{"compound": "a-InGaZnO₄ at a low density of 5.53 g/cm³", "system": "metal with the most spin at an O vacancy holding one H (charge 0; with one electron trapped on metals)", "method": "LAK on r2SCAN geometries", "remark": "not checked against measurements; a learned potential made the glass; the isotropic part lacks core polarization; such forms are almost never the stable ones; most sites may ionize in a larger cell", "isotropic ¹¹⁵In hyperfine coupling (mean over 15 sites where that is In) [MHz]": 4715, "¹¹⁵In isotropic hyperfine parameter a_iso (lower end of the range over 15 sites where that metal is In) [MHz]": 2350, "maximum isotropic ¹¹⁵In hyperfine coupling constant among 15 sites where that atom is In [MHz]": 9100, "scatter (1σ) of the isotropic ¹¹⁵In hyperfine coupling (over 15 sites where that is In) [MHz]": 1781, "isotropic ¹¹⁵In hyperfine coupling (mean over the 5 sites where it's bonded to 3 O) [MHz]": 6345, "isotropic ¹¹⁵In hyperfine coupling (mean over the 6 sites where it's bonded to 4 O) [MHz]": 4223}
{"compound": "the asymmetric 83° grain boundary (1 0 -1)/(-3 3 -2) in C11b WSi2", "method": "RPBE", "remark": "not checked against measurements", "specific grain boundary energy [J/m^2]": 1.61}
{"compound": "OH⁺ formation from gas-phase HOBr (e⁻ + HOBr → OH⁺ + Br + 2e⁻)", "method": "B2GP-PLYP-D3(BJ)//ωB97X-D3(BJ)", "remark": "not checked against measurements", "thermochemical reaction threshold ΔE(0 K) [eV]": 14.90}
{"compound": "perovskite SrTiO3 with 1 Mg for Ti and 1 O vacancy in 8 formula units", "system": "lowest arrangement found, stress-free, space group P1", "method": "r2SCAN+rVV10", "remark": "not checked against measurements; its symmetry isn't settled", "normalised weight w_O at the valence band edge": 0.97, "titanium character of the conduction-band-edge states": 0.96}
{"compound": "Al (aluminum)", "space_group": "No. 225", "system": "interstitial B paired with interstitial N, 108-site supercell", "method": "r2SCAN meta-GGA", "B–N distance in the lowest-energy configuration found [Å]": 3.27}
{"compound": "Ge-doped GaN (P63mc, 6.25% of N sites substituted, 2.7×10²¹ cm⁻³)", "system": "periodic array of neutral dopants, at the undoped r2SCAN lattice, no spin-orbit coupling", "method": "LAK on r2SCAN geometries", "remark": "not checked against measurements", "band velocity relative to the undoped band's (corrected for the array's band folding, valence band, at the level that one hole per dopant would reach)": 0.96, "percentage of spectral weight left in the unfolded valence band at the level reached if each dopant contributed one hole [%]": 55, "share of the band on Ge (valence band, at the level that one hole per dopant would reach) [%]": 0.2, "share of the band on the replaced atom before doping (valence band, at the level that one hole per dopant would reach) [%]": 4.7}
{"compound": "SiCl₂SiCl₃ adsorbed on the silicon-terminated (112) face of tetragonal MoSi₂ already covered with 7.3 nitrogen atoms per square nanometer", "system": "1.24 nm² cell", "method": "RPBE//rev-vdW-DF2", "remark": "the same calculation in rev-vdW-DF2 missed its lab check on clean surfaces; the surface itself rearranges; the layer has a lower arrangement that the search missed; may include a further rebuilding of the surface", "ΔEf (vs. HCl(g), SiH₄(g), H₂(g)) [eV]": -3.26, "E_ads − E_ads(clean surface), positive if weaker [eV]": 0.50}
{"compound": "amorphous SiOₓ with x = 1.75 (modelled as Si40O70)", "system": "reaction Si-O + HF → Si-F + H-O of one molecule with one Si-O bond, at one 1.62 Å bond picked as typical, with the attacked Si bonded to 4 O, and the leaving O to 2 Si at an angle of 125° to the bond", "method": "rev-vdW-DF2 on r2SCAN+rVV10 geometries", "remark": "the same calculation in r2SCAN+rVV10 missed its lab check on reaction energies; the glass is a bond-switching model; the attacked bond doesn't fully break", "E(product) − E(empty glass) − E(free molecule) [eV]": 0.51}
{"compound": "the reaction Co(EtCp)2(g) + 2 SiH4(g) → CoSi2(s) + 2 cyclo[C(CHCH3)CHCHCHCH](g) + 5 H2(g)", "method": "optB88-vdW//rev-vdW-DF2", "remark": "this method missed its lab check, putting depositions too far uphill", "ΔEel for the reaction [eV]": 0.47, "ΔrG at 200 °C, pi = 1 bar for every gas [eV]": -2.31, "ΔrG at 300 °C, pi = 1 bar for every gas [eV]": -2.81, "ΔrG at 400 °C, pi = 1 bar for every gas [eV]": -3.31}
{"compound": "gaseous SeOBr2", "system": "name: dibromooxoselenium", "method": "ωB97X-D3(BJ)", "ZPE [eV]": 0.137}
{"compound": "bare W(110)", "system": "tetrakis(tert-butoxo)hafnium adsorbed on a full inhibitor layer of acetic acid (bound by AcOH → C2H3O2* + ½ H2; 7.4 per nm²), 1.48 nm² cell, gas at 10 Pa", "method": "transition-state theory on rev-vdW-DF2//r2SCAN+rVV10", "remark": "not checked against measurements; with estimated vibrations", "log10 of the equilibrium site occupancy (fraction of sites) by the intact molecule at 250 °C, neglecting reactions": -11.9}
{"compound": "AlN(101̄0) slab with each top Al terminated by a single NH₂ and each top N by a single H", "system": "Mo atom (in ClMoO2; bonded to 2 O and Cl, and to 2 N of the surface) of the adsorbed product of the step N-H* + MoO2Cl2 → N-MoO2Cl* + HCl, coverage 1.08 per nm²", "method": "r2SCAN on r2SCAN+rVV10 geometries", "remark": "the product may have lower forms", "Q_Bader of Mo (ground state) [e]": 2.50}
{"compound": "clean NiAl(110)", "system": "N atom (bonded to 2 Ni and 3 Al of the surface) of reacted NF3 (split into N (on Al and Ni) and 3 × F (on Al)), coverage 1.08 per nm²", "method": "r2SCAN on r2SCAN+rVV10 geometries", "remark": "other products may be lower", "Q_Bader of N (ground state) [e]": -1.94, "Bader charge on N in the core-hole state, including the charge of the hole [e]": -1.58, "Bader electrons gained by the adsorbate upon core-hole creation (overestimates the charge transfer)": 0.64}
{"compound": "ZrSi₂ (zirconium disilicide)", "space_group": "No. 63", "system": "substitutional N (N_Si) in the off-centre configuration, the 4c Si site whose nearest neighbor is Si at 2.60 Å", "method": "PBEsol + defect scattering theory", "remark": "not checked against measurements", "isotropic average of the dilute-limit defect resistivity per at.% [μΩ cm per at.%]": 51.8}
{"compound": "Cu₃Al", "space_group": "No. 59", "system": "Cu–vacancy pair on the Al sublattice, with the a axis shorter than b", "method": "RPBE", "remark": "not checked against measurements; its lowest form is Cu vacancy plus 2 × Cu on Al's site", "Eb (> 0 is attractive) for Cu vacancy and 2 × Cu on Al's site [eV]": 0.05}
{"compound": "α-alumina", "space_group": "No. 167", "system": "Na_Al, in its lowest form at each charge", "method": "HSE06 hybrid DFT", "remark": "the supercell may bias an open shell's anisotropy; not checked against measurements", "lowest eigenvalue of the elastic dipole tensor in charge state -1, with the Fermi level at the VBM (positive for lattice expansion) [eV]": 9.9, "middle eigenvalue of the elastic dipole tensor, charge state -1, EF at the valence band maximum (positive for lattice expansion) [eV]": 15.7, "most positive principal value of the elastic dipole tensor for charge state -1, Fermi level pinned at the VBM (positive for an expansive defect) [eV]": 20.7}
{"compound": "the reaction MoO(NH2)Cl3* + H* → MoO(NH2)Cl2* + HCl* on Mo/N-terminated β-Mo2N(001)", "method": "r2SCAN+rVV10//rev-vdW-DF2", "remark": "the same calculation in rev-vdW-DF2 missed its lab check; close to its periodic image, so may depend on the cell's size; probably too high; only an estimate, as no saddle converged", "ΔE‡ from the separately adsorbed reactants [eV]": 1.38}
{"compound": "a-In–Ga–Zn–O with cation ratio In:Ga:Zn = 2:1:1", "system": "In atom (bonded to 5 O; 3.88 Å from the defect) at an O vacancy (charge 0; the missing O was bonded to 3 In and 1 Ga; nearest metals In at 1.5 Å, In at 1.9 Å, Ga at 2.4 Å, In at 2.8 Å and Zn at 3.2 Å)", "method": "LAK on r2SCAN geometries", "remark": "such values missed their lab check, which had only other elements; a learned potential made the glass; includes a lasting rearrangement of the glass", "¹¹⁵In quadrupole coupling C_Q (eQV_zz/h) [MHz]": 216}
{"compound": "HfO₂/SiO₂ on (001) Si₀.₇₅Ge₀.₂₅ coherently strained to silicon", "system": "O atom (bonded to 2 Si at 1.61 to 1.65 Å with an angle of 148°; 2.2 Å from the defect's centre; 1.1 Å into the amorphous SiO2 from the Si0.75Ge0.25/SiO2 interface at the channel's upper face) at an O vacancy (charge 0; at the Si0.75Ge0.25/SiO2 interface at the channel's upper face) in a stack", "method": "PBEsol ΔSCF on HSE06 geometries", "remark": "atoms' shifts narrowly missed their lab check; one small model of the interface; the alloy is an ordered stand-in", "O 1s XPS peak shift on the binding-energy scale, measured from the mean position inside the defect-free amorphous SiO₂ covering the top of the channel [eV]": -0.60, "initial-state part of the O 1s shift (relative to the mean line inside the amorphous SiO2 on the channel's upper face without the defect) [eV]": 0.03, "final-state (screening) part of the O 1s shift (relative to the mean line inside the amorphous SiO2 on the channel's upper face without the defect) [eV]": -0.63}
{"compound": "amorphous In-Ga-Zn oxide (In:Ga:Zn = 1:3:2)", "system": "Ga atom (bonded to 5 O; to 4 O without the defect; 2.78 Å from the defect) at an O vacancy (charge +2; the missing O was bonded to 1 In, 1 Ga and 1 Zn; nearest metals Zn at 2.4 Å, In at 2.5 Å, Ga at 2.8 Å, Zn at 3.1 Å and Zn at 3.3 Å)", "method": "LAK on r2SCAN geometries", "remark": "such values missed their lab check; a learned potential made the glass", "⁷¹Ga quadrupole coupling C_Q (eQV_zz/h) [MHz]": 33.6}
{"compound": "a-In–Ga–Zn–O with cation ratio In:Ga:Zn = 3:1:2", "system": "mean spectrum of 8 random O atoms, defect-free, quenched sample 4, 1 eV broadening, energy scale calibrated to ZnO's measured peak", "method": "r2SCAN with a full core hole", "remark": "not checked against measurements; a learned potential made the glass", "σ_peak (O K-edge absorption, 1st of 2 peaks) [Mb]": 0.86, "σ_peak (O K-edge, 2nd of 2 peaks) [Mb]": 0.77}
{"compound": "SiH3 adsorbed on Si(100)-(2×1), with one OH and one H on each dimer, and every OH on the same side of the row", "system": "coverage 0.85 per nm², intact", "method": "RPBE-D3//r2SCAN+rVV10", "remark": "not checked against measurements; at best metastable, as a reacted form is lower in r2SCAN+rVV10; a bond of the surface opens", "adsorption energy (negative if bound) [eV]": -0.83}
{"compound": "clean Mo(110)", "system": "reaction SiH2(NEt2)2 → SiH(NEt2)2* + H* (SiH2(NEt2)2 = bis(diethylamino)silane) at a full inhibitor layer of (dimethylamino)trimethylsilane (bound by SiMe3(NMe2) → SiC5H14N* + ½ H2; 2.0 per nm²), less one molecule per cell,, 1.54 nm² cell, gas at 10 Pa", "method": "transition-state theory on rev-vdW-DF2//r2SCAN+rVV10", "remark": "not checked against measurements; with estimated vibrations", "Arrhenius activation energy Ea with the adsorbed state as initial state, T = 250 °C [eV]": 0.13, "log10 of the forward rate constant from the adsorbed state (s⁻¹) at 250 °C": 11.8, "log10 of the rate constant of the reverse reaction in s⁻¹ at 250 °C": 9.5, "log10 of the probability of reaction per gas-surface collision at 250 °C": 0.0}
{"compound": "gaseous RuF", "system": "name: ruthenium monofluoride", "method": "ωB97M-V//ωB97X-D3(BJ)", "Ru 4d character of the vertically ionized orbital [%]": 94, "F 2p character of the vertically ionized orbital [%]": 5, "RMS radius of the vertically ionized orbital [Å]": 1.1}